ωB97X-D3(BJ) gives gaseous Sc(CH3S)Cl2 a magnitude of the dipole moment of 2.07 D.